First-principles data

Y$_{4}$As$_{3}$P in Cmmm; r2SCAN; ε″ (interband, 3 eV) 9.2; ε″ (interband, 5 eV) 9.1
Ir$_{2}$ZnS$_{4}$ in Fd$\bar{3}$m; r2SCAN; ratio of bulk to shear moduli (K/G) 2.20; longitudinal sound velocity 5.04 km s⁻¹; sound velocity v$_{T}$ (shear mode) 2.68 km s⁻¹; Debye-averaged speed of sound 3.00 km s⁻¹; Debye temp. 341 K; minimum lattice thermal conductivity κ$_{min}$ 0.85 W/(m K)
FeTaY in P4/nmm; r2SCAN; N(E$_{F}$) 0.77 per eV per atom
MgCu4P2 in P42/mnm; HSE06; calculated bandgap energy 0.0 eV
C$_{14}$H$_{22}$N$_{2}$Sn in Cmcm; r²SCAN+rVV10; average Bader volume of N 13.3 Å3; average Bader volume of H 6.6 Å3; average Bader volume of Sn 30.4 Å3; average Bader volume of C 9.3 Å3
Bi$_{3}$Sr$_{5}$F in I4/mcm; r²SCAN+rVV10; mean atomic volume 34 Å³/atom
IrRhLaO$_{6}$ in P$\bar{3}$1c; r²SCAN with spin–orbit coupling; magnetocrystalline anisotropy K 22.7 MJ/m³; magnetocrystalline energy 8.6 meV per magnetic atom
double perovskite TaScSr$_{2}$O$_{6}$ in P2$_{1}$/c; r2SCAN; formation energy per atom -3.5 eV/atom
La2In3Sn3 in Pmmm; r2SCAN; mean atomic volume 27 Å³/atom
VTiO$_{4}$ in P2/c; r²SCAN+U; shortest V–O bond length 1.84 Å; shortest Ti–O bond length 1.87 Å
ZnCuPd$_{2}$ in Fm$\bar{3}$m; r2SCAN; average Bader volume of Pd 16.1 Å3; average Bader volume of Cu 11.1 Å3; average Bader volume of Zn 10.8 Å3
InKCl$_{4}$ in Pnna; r²SCAN+rVV10; shortest In–Cl bond length 2.37 Å; shortest K–Cl bond length 3.15 Å
PdSbS in Pca2$_{1}$; r2SCAN; ε″ (interband, 3 eV) 17; ε″ (interband, 5 eV) 6.8
ZnPt$_{3}$Rh$_{4}$ in C2/m; r2SCAN; calculated E$_{g}$ (with SOC) 0.00 eV
PtIr$_{2}$W in Ama2; r2SCAN; real part of the dielectric constant at a wavelength of 633 nm 15; imaginary dielectric function ε$_{2}$(633 nm) 32
Bi4Te3Se3 in Cm; r²SCAN with spin–orbit coupling; spin-splitting energy ΔE (VB) 41 meV; conduction-electron spin splitting 68 meV; spin-splitting coefficient α for conduction electrons 1.1 eV Å
Sn$_{2}$Au$_{2}$PtGe$_{2}$ in C2/m; r2SCAN; mean atomic volume 21 Å³/atom
Ag2PbPuBr8 in P-1; r²SCAN+rVV10 shifted to the HSE06 gap; refractive index at 589 nm in a direction 26° from the a axis 2.08; refractive index at 589 nm in a direction 45° from the b axis 2.10; n at 589 nm along the indicatrix axis 23° from the crystallographic c axis 2.27
Ho$_{2}$CF$_{2}$ in P$\bar{3}$m1; r2SCAN; formation energy per atom -2.8 eV/atom
ThLi$_{8}$O$_{6}$ in R$\bar{3}$; HSE06; calculated bandgap energy 6.0 eV
Au$_{2}$AgMg in Fm$\bar{3}$m; r2SCAN; N(E$_{F}$) 0.27 per eV per atom
HfCo4Ge6 in I-42m; r2SCAN; formation energy per atom -0.2 eV/atom
GaAuZr in P$\bar{6}$m2; r2SCAN; ε″ (interband, 3 eV) 12; ε″ (interband, 5 eV) 9.9
Fe$_{2}$CaO$_{4}$ in I4$_{1}$/amd; r²SCAN+U; avg. Bader charge (Ca) 1.56 e; avg. Bader charge (Fe) 1.91 e; avg. Bader charge (O) -1.35 e
Pd$_{3}$CuO$_{6}$ in Cmmm; r²SCAN+U; N(E$_{F}$) 0.033 per eV per atom
Cu$_{2}$Rb$_{2}$Si$_{8}$O$_{19}$ in P2$_{1}$/m; r2SCAN; E$_{hull}$ 1 meV atom⁻¹; crystal binding energy relative to isolated atoms 5.90 eV/atom; mass density 2.90 g/cc
Pb$_{3}$TeO$_{6}$ in R$\bar{3}$; HSE06; calculated bandgap energy 3.2 eV
C$_{10}$H$_{12}$ClNO$_{2}$ in P$\bar{1}$; r²SCAN+rVV10; ΔE(VB1–VB2) 0.06 eV
schuetteite (Hg$_{3}$O$_{6}$S) in P3$_{1}$; r2SCAN; shortest S–O bond length 1.48 Å; shortest Hg–O bond length 2.07 Å
Zr2CoPd in Amm2; r2SCAN; magnetic moment 0.0 μB/atom
ZnInAlO4 in Cmcm; r²SCAN with spin–orbit coupling; r2SCAN band gap with spin-orbit coupling 2.23 eV
RaCs$_{2}$I$_{4}$ in C2/m; r²SCAN+rVV10 shifted to the HSE06 gap; refractive index at 589 nm in a direction 21° from the a axis 1.85; index of refraction along b at a wavelength of 589 nm 1.87; n at 589 nm along the indicatrix axis 45° from the crystallographic c axis 1.87